Simulation summary

According to r2SCAN, the (010) facet of HfPtSi (hafnium platinum silicide) in No. 62 (3.9 Å thick film) has a WF of 4.4 eV.
Experiment gives TaC (Fm-3m) a work function of 3.8 eV. At the PBE level, the (110) surface of rock-salt TaC in Fm-3m (14.3 Å film) shows a WF of 4.1 eV.
According to r2SCAN, a (010)-oriented Ti$_{4}$CN$_{3}$ surface in No. 12 (6.0 Å thick film) has a WF of 3.5 eV.
According to rev-vdW-DF2, a (100) film of GaSb (about 11 Å thick, with Bi for the outermost Sb) has a WF of 4.1 eV.
According to PBEsol, the (010) facet of LiAgCo$_{2}$O$_{4}$ (lithium silver cobalt oxide) in No. 12 (7.1 Å thick film) has a WF of 4.3 eV.
According to r²SCAN+SOC, the (0001) surface of Nb3S4 in P63/m (6.7 Å film) has a WF of 4.5 eV.
At the r2SCAN level, the (0001) surface of Ag3As in P63/mmc (4.8 Å film) shows a WF of 4.5 eV.
At the PBEsol level, a (11-20)-oriented ordered PbS$_{0.5}$Se$_{0.5}$ surface in No. 166 (6.4 Å thick film) shows a WF of 4.4 eV.
According to PBEsol, a (110)-oriented LiMgPdSn-type VFeCoSi surface (4.0 Å thick film) has a WF of 4.5 eV.
At the PBEsol level, a (110)-oriented ordered Ta$_{0.5}$Nb$_{0.5}$N surface in No. 36 (12.3 Å thick film) shows a WF of 3.0 eV.
At the r2SCAN level, a (11-20)-oriented SbTiO$_{3}$ surface in No. 160 (8.5 Å thick film) (remark: doubtful) shows a WF of 3.1 eV.
At the LDA level, a (001)-oriented ordered CoGe$_{0.5}$Si$_{0.5}$ surface in No. 4 (9.0 Å thick film) shows a WF of 4.8 eV.
At the r2SCAN level, a (010)-oriented Hf$_{4}$CN$_{3}$ surface in No. 12 (4.8 Å thick film) shows a WF of 3.5 eV.
At the LDA level, a (111)-oriented L12 AlFe$_{3}$ surface in No. 221 (8.3 Å thick film) shows a WF of 4.9 eV.
At the PBEsol level, a (11-20)-oriented intermetallic PtCu$_{2}$ surface in No. 164 (4.0 Å thick film) shows a WF of 5.0 eV.
According to r2SCAN, a (10-10) thin film of intermetallic AuZnGa (ca. 12 Å thick, in the ordered crystal's own setting) has a WF of 4.7 eV.
When Ru (P63/mmc) is measured, the work function is 4.73 eV (contact potential difference). According to optB88-vdW, the (111) surface of Ru in Fm-3m (19.6 Å film) has a WF of 5.2 eV.
At the LDA level, the (010) surface of HfZrWN3 in Imm2 (6.7 Å film) shows a WF of 2.9 eV.
In experiments on NbN (phase not stated), the work function is 3.92 eV. According to AM05, a (11-20)-oriented WC-type niobium nitride surface (13.3 Å thick film) has a WF of 4.1 eV.
At the revPBE level, the (11-20) facet of SrLaGe$_{4}$ (strontium lanthanum germanide) in No. 191 (8.7 Å thick film) shows a WF of 3.1 eV.
According to PBE, the (110) surface of VPdNi in Imm2 (4.3 Å film) has a WF of 4.7 eV.
According to LDA, a two-dimensional crystal of YZrCl$_{2}$ (yttrium zirconium chloride) in No. 160 (N = 2 layers) (remark: doubtful) has a WF of 5.2 eV.
According to r2SCAN, the (010) surface of MoP2 in Cmc21 (5.6 Å film) has a WF of 4.9 eV.
Experimentally, TaN (phase not stated) has a work function of 4.3 eV (film, approximate, gate metal). At the r2SCAN level, the (11-20) surface of TaN in P-6m2 (4.4 Å film) shows a WF of 4.2 eV.